Computed values

- In₂Al₅P₅As₂ in R3m, #160, point defect Pᵢ×, 42-atom supercell: DFT-HSE06 calculated maximum gap around the Fermi energy 0.606 eV, calculated ε(lowest unoccupied) − ε(highest occupied) 0.000 eV
- rhombohedral BaBiO3 in R-3, Cd substituting for Bi (site 2 of 2), 1 in 6: vdW-DF-cx calculated maximum gap around the Fermi energy 0.485 eV, calculated ε(lowest unoccupied) − ε(highest occupied) 0.000 eV